We ran r2SCAN on a Ga atom (bonded to 4 O at 1.84 to 1.88 Å) in a-InGaZnO4 (cooling rate 270 K/ps) (melt-quench model no. 1, without defects) (remark: such values missed their lab check; a learned potential made the glass) and found that its ⁷¹Ga QCC (C_Q) is 22.6 MHz and its quadrupolar asymmetry is 0.25.